Calculated properties

scalar-relativistic CCSD(T) run on two-atom system of uncharged He and Re in free space, lowest state found, E(AB) − E(A) − E(B) (remark: not checked against measurements; less sure, as one determinant describes the pair poorly) finished: interaction energy (0.1 Å apart) = 9244.3 eV
scalar-relativistic MP2 run on two-atom system of uncharged Ar and Hg in free space, lowest state found, E(AB) − E(A) − E(B) (remark: not checked against measurements) finished: interaction energy (1.6 Å apart) = 16.86 eV, interaction energy (1.8 Å apart) = 8.584 eV, interaction energy (2 Å apart) = 4.500 eV, interaction energy (2.2 Å apart) = 2.384 eV, interaction energy (2.4 Å apart) = 1.252 eV, interaction energy (2.6 Å apart) = 0.637 eV
scalar-relativistic MP2 run on two-atom system of uncharged F and Ta in free space, lowest state found, E(AB) − E(A) − E(B) (remark: not checked against measurements) finished: interaction energy (0.5 Å apart) = 947.1 eV, interaction energy (0.6 Å apart) = 512.3 eV, interaction energy (0.7 Å apart) = 282.6 eV
scalar-relativistic ωB97M-V run on two-atom system of uncharged Ag and Ir in free space, lowest state found, E(AB) − E(A) − E(B) (remark: not checked against measurements; lacks spin-orbit coupling, which matters here) finished: interaction energy (1.8 Å apart) = 6.810 eV, interaction energy (2 Å apart) = 1.450 eV, interaction energy (2.2 Å apart) = -0.836 eV, interaction energy (2.4 Å apart) = -1.649 eV
scalar-relativistic r2SCAN run on an isolated pair of neutral He and Ru atoms, lowest electronic state found, relative to the separate atoms (remark: not checked against measurements) finished: interaction energy (0.07 Å apart) = 10363.5 eV, interaction energy (0.1 Å apart) = 6035.4 eV, interaction energy (0.125 Å apart) = 4168.4 eV, interaction energy (0.15 Å apart) = 3019.1 eV, interaction energy (0.2 Å apart) = 1766.6 eV, interaction energy (0.25 Å apart) = 1148.2 eV
scalar-relativistic LDA run on two-atom system of uncharged C and Cl in free space, lowest state found, E(AB) − E(A) − E(B) (remark: not checked against measurements) finished: interaction energy (1.4 Å apart) = -4.333 eV
scalar-relativistic CCSD(T) run on two-atom system of uncharged Ca and Sn in free space, lowest state found, E(AB) − E(A) − E(B) (remark: not checked against measurements) finished: interaction energy (1.3 Å apart) = 53.37 eV, interaction energy (1.4 Å apart) = 36.83 eV, interaction energy (1.5 Å apart) = 25.55 eV, interaction energy (1.6 Å apart) = 17.87 eV, interaction energy (1.8 Å apart) = 8.995 eV, interaction energy (2 Å apart) = 4.756 eV
scalar-relativistic MP2 run on an isolated pair of neutral Mn and Pb atoms, lowest electronic state found, relative to the separate atoms (remark: not checked against measurements; lacks spin-orbit coupling, which matters here) finished: interaction energy (1.6 Å apart) = 17.43 eV, interaction energy (1.8 Å apart) = 7.487 eV, interaction energy (2 Å apart) = 2.764 eV, interaction energy (2.2 Å apart) = 0.547 eV, interaction energy (2.4 Å apart) = -0.433 eV
scalar-relativistic PBE0 run on two-atom system of uncharged Sc and Pt in free space, lowest state found, E(AB) − E(A) − E(B) (remark: not checked against measurements; lacks spin-orbit coupling, which matters here) finished: interaction energy (1 Å apart) = 141.8 eV, interaction energy (1.1 Å apart) = 86.23 eV, interaction energy (1.2 Å apart) = 51.83 eV, interaction energy (1.3 Å apart) = 30.31 eV, interaction energy (1.4 Å apart) = 16.71 eV, interaction energy (1.5 Å apart) = 8.113 eV
scalar-relativistic r2SCAN run on two-atom system of uncharged He and B in free space, lowest state found, E(AB) − E(A) − E(B) (remark: not checked against measurements) finished: interaction energy (2 Å apart) = 0.265 eV, interaction energy (2.2 Å apart) = 0.146 eV, interaction energy (2.4 Å apart) = 0.079 eV, interaction energy (2.6 Å apart) = 0.043 eV
scalar-relativistic LDA run on an isolated pair of neutral Ni and Ta atoms, lowest electronic state found, relative to the separate atoms (remark: not checked against measurements; lacks spin-orbit coupling, which matters here) finished: interaction energy (1 Å apart) = 129.0 eV, interaction energy (1.1 Å apart) = 75.06 eV, interaction energy (1.2 Å apart) = 42.67 eV, interaction energy (1.3 Å apart) = 23.21 eV, interaction energy (1.4 Å apart) = 11.51 eV, interaction energy (1.5 Å apart) = 4.544 eV
scalar-relativistic LDA run on two-atom system of uncharged K and Hg in free space, lowest state found, E(AB) − E(A) − E(B) (remark: not checked against measurements) finished: interaction energy (0.3 Å apart) = 8720.1 eV, interaction energy (0.35 Å apart) = 5868.1 eV, interaction energy (0.4 Å apart) = 4059.2 eV, interaction energy (0.45 Å apart) = 2875.8 eV, interaction energy (0.5 Å apart) = 2091.5 eV, interaction energy (0.6 Å apart) = 1183.1 eV